Computed values

monoclinic double perovskite Sr2YbNbO6 was studied in r²SCAN+rVV10 (remark: the magnetic order is undecided), where its largest atomic moment equals 0.94 μB, its magnetisation equals 0.09 T and its lead of parallel spins over the best other order equals 0.0 meV per magnetic atom.

FeSi8As7S8 (P1) was studied in r²SCAN+rVV10 (remark: the magnetic order is undecided), where its largest atomic moment equals 2.79 μB, its magnetisation equals 0.07 T and its lead of parallel spins over the best other order equals -8 meV per magnetic atom.

Within DFT (r2SCAN), FeCo6Al5 (P4/mmm) is found to have a largest atomic moment of 3.04 μB, a magnetisation of 0.00 T, a size of the spin polarisation at Fermi level of 0.00 % and a lead of parallel spins over the best other order of -6 meV per magnetic atom.

Within DFT (r2SCAN), Li7Ba2NiN4 (Imm2) (remark: the magnetic order is undecided) is found to have a largest atomic moment of 0.71 μB, a magnetisation of 0.06 T, a size of the spin polarisation at Fermi level of 80 % and a lead of parallel spins over the best other order of 1 meV per magnetic atom.

Within DFT (r2SCAN), MoGa26As27 (F-43m) is found to have a largest atomic moment of 0.64 μB, a magnetisation of 0.00 T and a lead of parallel spins over the best other order of -4 meV per magnetic atom.

Within DFT (r2SCAN), beta-Ni2As2O7 (C2/m) is found to have a largest atomic moment of 1.68 μB, a magnetisation of 0.00 T and a lead of parallel spins over the best other order of -23 meV per magnetic atom.

Within DFT (r2SCAN), Mn2Ni (Pnma) is found to have a largest atomic moment of 3.70 μB, a magnetisation of 0.00 T, a size of the spin polarisation at Fermi level of 0.00 % and a lead of parallel spins over the best other order of -59 meV per magnetic atom.

Within DFT (r2SCAN), 3C-BaOsO3 is found to have a largest atomic moment of 0.85 μB, a magnetisation of 0.00 T, a size of the spin polarisation at Fermi level of 0.00 % and a lead of parallel spins over the best other order of -7 meV per magnetic atom.